Calculated properties

- orthorhombic TiV$_2$SiC$_4$ in Pmm2, orthorhombic: DFT (r2SCAN) density of states N(E) averaged over approximately E$_F$ ± 0.4 eV 0.441 states/eV per atom, Γ-point frequency of the computational cell's topmost phonon branch 767.6 cm⁻¹, excess enthalpy over a mechanical mixture of Pmm2 TiSi$_3$C$_4$ and Pmm2 TiV$_3$C$_4$ 78.61 meV atom⁻¹
- rhombohedral NaRhSe$_2$ in R3m, rhombohedral: PET-OMat-S (machine-learned potential) (remark: without LO-TO splitting) top zone-centre optical mode 225 cm⁻¹